First-principles data

formula & space group & case & method & result \\
\hline
Bi$_4$Te$_3$SSe$_2$ & Pm & -3% uniaxial strain along [001] & GFN1-xTB (tight binding) & elastic strain energy 2.245 meV per atom; σ (uniaxial, tension positive) -0.876 GPa \\
CdMgC$_2$S$_6$ & R$\bar{3}$ & -0.5% biaxial strain in the (0001) plane & HSE06@PBE & calculated minimum direct band gap 2.221 eV \\